Calculated properties

- Nb [Im-3m], under (112)[-1-11] shear, all other stress components relaxed: r2SCAN (remark: the structure may change to another form before the highest stress) bond length d of the most stretched Nb–Nb pair at a shear strain of 2.4% 3.310 angstrom, bond length d of the most stretched Nb–Nb pair at a shear strain of 3% 3.311 angstrom, bond length d of the most stretched Nb–Nb pair at a shear strain of 3.5% 3.315 angstrom, bond length d of the most stretched Nb–Nb pair at a shear strain of 5.2% 3.337 angstrom, bond length d of the most stretched Nb–Nb pair at a shear strain of 7% 3.361 angstrom, bond length d of the most stretched Nb–Nb pair at a shear strain of 10.5% 3.419 angstrom